DFT (r2SCAN) predicts that the (11-20) surface of NiAs-type MgTe (space group P63/mmc) (6.3 Å film) has an ionisation energy of 5.66 eV.
vdW-DF-C09 predicts that a neutral magnesium-on-scandium antisite (14-fold site) in Au<sub>2</sub>Sc<sub>3</sub>Mg (space group P4/mmm) (54-atom simulation cell, with respect to the elemental phases) (remark: doubtful: it includes the strain energy of another functional's geometry) has a formation energy E<sub>f</sub> of 0.31 eV.